Q: What does scalar-relativistic PBE0 give for a single gas-phase pair of neutral B and Sn atoms (most stable electronic state found, E = 0 for the dissociated atoms) (remark: not checked against measurements)?
A: The interaction energy ΔE<sub>int</sub> at 0.125 Å is 11356.6 eV, the interaction energy ΔE<sub>int</sub> at 0.15 Å is 8277.5 eV, the interaction energy ΔE<sub>int</sub> at 0.2 Å is 4880.0 eV, the interaction energy ΔE<sub>int</sub> at 0.25 Å is 3071.2 eV, the interaction energy ΔE<sub>int</sub> at 0.3 Å is 2018.3 eV and the interaction energy ΔE<sub>int</sub> at 0.35 Å is 1386.1 eV.